Computed values

Formula, Symmetry, Case, Theory, RI at 589 nm, Refractive-index anisotropy at 589 nm
Li2S3Ti, "Fddd, no. 70", "gap: G0W0, wavelength: 589, thickness: 500", "an independent-particle absorption spectrum (r2SCAN+rVV10, shifted to G0W0's gap)", 3.96, 0.452
BeMoN4Sr2, "I-4, no. 82", "gap: HSE06, wavelength: 589, thickness: 500", "PBE with independent particles and HSE06's gap, at 589 nm", 2.68, 0.168